First-principles data

- RbK2PdF5 (P4/mbm): DFT-r2SCAN K NQCC (absolute value) 3.57 MHz, highest-frequency K NQR line 1.81 MHz
- Hf3Pt2CuZn3 (P-62m): DFT-r2SCAN ε2^inter(0.5 eV) 66, ε2^inter(0.75 eV) 35, ε2^inter(1 eV) 27, ε2^inter(1.25 eV) 24, ε2^inter(1.5 eV) 26, ε2^inter(2 eV) 25
- SrPdPt (Imma): DFT-r2SCAN nearest-neighbour Pt–Pt distance 2.75 Å, dNN(Pd–Pt) 2.77 Å, dNN(Sr–Pd) 3.23 Å
- WCr3 (Cmcm): DFT-r2SCAN magnitude of ms(W) with SOC 0.69 Bohr magnetons, total ms (with SOC) 0.09 μB per formula unit